DFT results

LiAsZr2O6 in P4/mmm by GGA-PBE -> electron effective mass 0.43 electron masses
NaGeI3 in R3m by mBJ -> electron effective mass 0.29 electron masses
MgSiAs2 in Pna21 by GGA-PBEsol -> electron effective mass 0.37 electron masses
H2SO3 in P1, on the lattice of H2SeO3 by rev-vdW-DF2 -> electron effective mass 1.48 electron masses
AgNaH2O2 in P21212, uniaxial [100] strain of +1% by GGA-PBE -> electron effective mass 1.67 electron masses
AlGa2InO6 in R3 by r2SCAN+D4 -> electron effective mass 0.27 electron masses
ZnMg3O4 in Imm2, uniaxial [100] strain of +2% by GGA-PBEsol -> electron effective mass 0.30 electron masses
Si5GeN8 in Cc, +2.25% shear strain between [001] and [010] by GFN1-xTB (tight binding) -> electron effective mass 1.16 electron masses
AlGa5P6 in Pm, (001) in-plane biaxial strain of -3% by GGA-PBEsol (remark: doubtful) -> electron effective mass 0.35 electron masses
CdI2-type HfS2, (0001) in-plane biaxial strain of +1.5% by GGA-PBE -> electron effective mass 0.63 electron masses
GeSi2N4 in Pm, uniaxial [001] strain of -3% by GFN1-xTB (tight binding) -> electron effective mass 0.79 electron masses
BiAgF4 in R-3m, at the lattice parameters of NaBiF4 by GGA-PBE -> electron effective mass 0.78 electron masses
Hf2YKO6 in P4/mmm by GGA-PBE (remark: doubtful) -> electron effective mass 0.53 electron masses
SnSiO4 in I41md by DFT-LDA -> electron effective mass 0.27 electron masses
NbScBa2O6 in Pmm2, (010) in-plane biaxial strain of +1.2% by r2SCAN meta-GGA -> electron effective mass 1.09 electron masses
Ge2ZrTiO6 in Pmm2 by mBJ -> electron effective mass 0.48 electron masses
Sn3Si5 in Pm by r2SCAN meta-GGA (remark: doubtful: the gap is so narrow that the bands may be inverted) -> electron effective mass 0.15 electron masses
Zr3GeO8 in Amm2 by GGA-PBE -> electron effective mass 0.75 electron masses
HfTiO4 in P21/c, +6.75% shear strain between [001] and [010] by GGA-PBE -> electron effective mass 1.06 electron masses
ZrSnO4 in Cmmm by GGA-PBEsol -> electron effective mass 0.37 electron masses
NbTaN2 in C2 by GGA-PBE (remark: doubtful) -> electron effective mass 0.48 electron masses
LiNaS2 in P-6m2 by PBEsol+D3(BJ) -> electron effective mass 0.55 electron masses
SnO2 in P42/nmc by optB88-vdW -> electron effective mass 0.14 electron masses; vs observed: SnO2 (P42/mnm): electron mass = 0.3 m_e (density-of-states)
TiSiO4 in Pnc2, (001) in-plane biaxial strain of -3% by r2SCAN meta-GGA -> electron effective mass 2.00 electron masses